additional F atom in a-Ta$_{75}$Si$_{25}$, in one cell, highest saddle point of the easiest endless diffusion path, with Ta neighbours at 2.14, 2.17, 2.29 and 2.31 Å, ZPE neglected by DFT-r2SCAN (remark: not checked against measurements; for H in metallic glasses such barriers are mostly above the measured ones; a learned potential made the glass) -> overall activation barrier per atom for permeation from F$_2$ in the gas phase -1.07 eV
additional C atom in a-Ru$_{80}$P$_{20}$, in one cell, highest saddle point of the easiest endless diffusion path, with Ru neighbours at 1.90, 1.91, 1.95 and 2.37 Å, ZPE neglected by DFT-r2SCAN (remark: not checked against measurements; for H in metallic glasses such barriers are mostly above the measured ones; a learned potential made the glass) -> permeation barrier per C atom with respect to diamond 1.90 eV, diffusion activation energy 1.40 eV
additional N atom in a-W$_4$N, in one cell, highest saddle point of the easiest endless diffusion path, with W neighbours at 1.91, 1.96, 2.03 and 2.17 Å, ZPE neglected by RPBE on rescaled r²SCAN geometries (remark: not checked against measurements; the glass itself settled at a saddle, which makes this unsure; exchange with the host's own atoms wasn't searched, and may be easier; for H in metallic glasses such barriers are mostly above the measured ones; a learned potential made the glass) -> overall activation barrier per atom for permeation from N$_2$ in the gas phase 1.52 eV
an extra B atom in amorphous Ta4N5, mean over cells, without zero-point energy by PBEsol on rescaled r²SCAN geometries (remark: not checked against measurements; the chain of hops may not join up in DFT; for H in metallic glasses such barriers are mostly above the measured ones; a learned potential made the glass) -> permeation activation energy per atom, from α-rhombohedral B 2.07 eV